First-principles data

When a C atom (bonded to H, C and N, and to Ru of the surface; one of 2 alike) of intact adsorbed 1,3-dimethylimidazol-2-ylidene on Ru(0001)-(2×2) with 0.25 ML of O in hcp sites (adsorption density 0.99 nm⁻²) is calculated with PBEsol ΔSCF on r2SCAN+rVV10 geometries (remark: not checked against measurements; a bond of the surface opens), the core-level C 1s binding-energy shift (relative to C bonded to H, C and N in gaseous IMe, after adding the adsorbate-free surface's work function) is -0.10 eV.
When the 10 O atoms (those within 4 Å of the defect) at an O vacancy (charge 0; the missing O was bonded to 1 In, 1 Ga and 1 Zn; nearest metals Ga at 1.4 Å, Zn at 1.8 Å, In at 2.2 Å, Zn at 3.0 Å and In at 3.5 Å) in low-density amorphous structure of InGaZnO4 at 5.24 grams per cubic centimetre is calculated with DFT-r2SCAN (remark: not checked against measurements; a learned potential made the glass), the initial-state ⟨EB(defect) − EB(no defect)⟩ for the O 1s level of the same atoms is -0.05 eV.
When the (-111) surface of monoclinic ZrO2, bare at first, after ligand exchange of 3.0 O per nm² at a ratio of 2 Br per O (periodic surface cell, 1.33 nm² in area) is calculated with rev-vdW-DF2//r2SCAN+rVV10, the vacuum level offset between the modified and unmodified surfaces (modified minus unmodified), referenced to the bulk-like region of the slab is 1.09 eV.
We ran HSE06 ΔSCF on r2SCAN+rVV10 geometries on a surface Hf atom (bonded to 6 O, and to O of the adsorbate; 1.9 Å below the adsorbate-free surface's top heavy atom; one of 2 alike) beside intact adsorbed tricarbonyl(2,3-dimethylbutadiene)ruthenium on hydroxylated (-111) surface of monoclinic HfO2 with 2.3 terminal and 2.3 bridging OH groups per nm² (adsorption density 0.76 nm⁻²) (remark: its lab check passed, but had no case like this; less sure for a transition metal in a compound) and found that its XPS chemical shift of Hf 4f7/2 from the substrate component is 0.18 eV.
When the reaction O-[C3H9Si]* + WCl5 → O-WCl4* + [C3H9Si]Cl at a full inhibitor layer of (dimethylamino)trimethylsilane (bound by SiMe3(NMe2) + H* → SiC3H9* + C2H7N; 2.8 per nm²) on non-crystalline SiO2 with 4.1 surface OH groups per square nanometer (10 Pa gas pressure, 1.45 nm² cell) is calculated with transition-state theory on HSE06-D3(BJ)//r2SCAN+rVV10 (remark: not checked against measurements; one patch of a glass that a learned potential made; the slab has a lower form; with estimated vibrations), the log10 of the net rate per site in s⁻¹ at 250 °C, ignoring competing reactions is -13.8, the log10 of the net rate per site in s⁻¹ at 400 °C, ignoring competing reactions is -10.8 and the log10 of the net rate per site in s⁻¹ at 550 °C, ignoring competing reactions is -8.9.
When a Te-vacancy complex (V_Si–Te_Si) in diamond cubic Si (net magnetization 2 μB (q = 0), 1 μB (q = -1)) is calculated with HISS (remark: the spin is unsure; such values missed their lab check), the emission bandwidth at 0 K for hole capture by a center of charge -1 is 0.15 eV.
When a Zn atom (bonded to 4 O at 1.88 to 2.11 Å) in amorphous oxide with a metal composition of In:Ga:Zn = 3:1:1 (pristine structure from quench run 2) is calculated with DFT-r2SCAN (remark: such values missed their lab check; a learned potential made the glass), the C_Q (e²qQ/h) of ⁶⁷Zn is 25.1 MHz and the quadrupole asymmetry parameter η is 0.60.
When the reaction MoCp(CO)2(NO)* → Mo(cyclo[CCHCHCHCH])(CO)2(NO)* + H* on Mo(110) precovered with 1.7 (Cp) per nm² (slab area 1.75 × 10⁻¹⁴ cm² per cell) is calculated with harmonic transition-state theory on r2SCAN+rVV10//rev-vdW-DF2 (remark: the same calculation in rev-vdW-DF2 missed its lab check on clean surfaces' barriers; an adsorbed state may be short-lived; it may split as it lands; the barrier may be too high, as the path starts above the reactants' lowest state; may be too fast, as any rise to the separated fragments isn't counted), the log₁₀ of the forward rate constant kf (s⁻¹) at 200 °C is -10.6, the log₁₀ of the forward rate constant kf (s⁻¹) at 300 °C is -6.5 and the log₁₀ of the forward rate constant kf (s⁻¹) at 400 °C is -3.7.
We ran r2SCAN-D4//ωB97X-D3(BJ) on gaseous RuHCl3⁻ (doublet, anion of: trichlorohydridoruthenium) (remark: a ground state's spin is unsure) and found that its electronic energy difference E(quartet) − E(doublet) is -0.09 eV.
When adsorbed BrF3 on bare Cu(111) (coverage 1.14 per nm², reacted: split into Br (on Cu) and 3 × F (on Cu), 3 Br-F bonds opened) is calculated with r2SCAN+rVV10 (remark: this method missed its lab check), the reactive chemisorption energy, gas-phase reference (negative = exothermic) is -8.33 eV.
We ran DFT-r2SCAN on an O atom (neighbours Ga at 1.89 Å (which has 4 O), Ga at 1.94 Å (4 O), Zn at 2.05 Å (5 O), Ga at 2.26 Å (5 O); 3.7 Å from the defect) at an O vacancy holding one H (charge +1; as H on metal; the missing O was bonded to 2 Ga and 2 Zn; nearest metals Zn at 1.6 Å, Zn at 1.9 Å, Ga at 3.1 Å, Zn at 3.1 Å and Ga at 3.2 Å) in a-GaZnO (Ga:Zn = 1:1) (remark: such values missed their lab check; a learned potential made the glass; includes a lasting rearrangement of the glass) and found that its NQCC C_Q for ¹⁷O is -3.88 MHz and its quadrupole asymmetry parameter η is 0.29.
We ran HSE06 (relaxed in HSE06) on interstitial oxygen in amorphous indium zinc oxide (In:Zn = 5:1) (peroxo species when q = 0, r(O–In) = 2.16, 2.24 Å and, for the partner atom, r(O′–In) = 2.16, 2.28 Å) (remark: a learned potential made the glass; not checked against measurements, and a related check on crystals missed; one site in one model; includes a lasting rearrangement of the glass) and found that its effective U parameter (correlation energy) is -0.82 eV.
When an O atom (neighbours Ga at 1.87 Å (which has 4 O), Ga at 2.03 Å (6 O), Zn at 2.11 Å (4 O), In at 2.28 Å (4 O); 4.24 Å from the defect) at an O vacancy holding one H (charge 0; as H on metal; the missing O was bonded to 1 In and 2 Ga; nearest metals Ga at 1.9 Å, In at 2.6 Å, Ga at 2.7 Å, In at 3.0 Å and In at 3.6 Å) in amorphous oxide with a metal composition of In:Ga:Zn = 1:2:1 is calculated with HSE06 on r2SCAN geometries (remark: not checked against measurements; a learned potential made the glass; this form is never the stable one in HSE06), the Fermi contact coupling A_iso of ¹⁷O is -60.2 MHz, the oxygen-17 principal hyperfine parameter A of smallest magnitude is -47.5 MHz, the ¹⁷O hyperfine principal value (intermediate in magnitude) is -47.8 MHz and the ¹⁷O hyperfine tensor eigenvalue of greatest magnitude is -85.3 MHz.
We ran scalar-relativistic r2SCAN on the isolated neutral Si–Ar diatomic system (head-on impact, CM-frame energies, lowest electronic state obtained) (remark: not checked against measurements) and found that its turning-point distance for a collision energy of 1000 eV is 0.4273 Å and its turning-point distance for a collision energy of 3000 eV is 0.262 Å.
When polar orthorhombic (Pca21) ZrO2 with In on 12.5% of the cation sites and Nb on 12.5% of the cation sites (stress-free, one quasi-random Zr24In4Nb4O64 cell, uniform polarization reversal with the polar and spacer layers swapping roles) is calculated with r2SCAN+rVV10, the mean anion–cation relative displacement is 0.568 Å and the average effective charge carried by an anion during switching is -1.97 e.
When interstitial chlorine in amorphous indium zinc oxide (In:Zn = 1:2) (at a site where it rests at charge -1 as a chloride ion, with Cl bonded to Zn at 2.60 Å, In at 2.64 Å, Zn at 2.69 Å, Zn at 2.77 Å, Fermi level at the conduction band minimum, against ½Cl2) is calculated with HISS (remark: a learned potential made the glass; not checked against measurements; one site in one model), the charged-state formation energy (q = -1) is -1.05 eV.